Compound  Space group  Case  Functional  Remark  Configurational energy relative to the ordered Imm2 structure containing 29% unlike pairs [meV per atom]
Ga5Al2N7  Imm2  Imm2 order with 43% unlike pairs  SOGGA  doubtful: it includes the strain energy of another functional's geometry  -0.478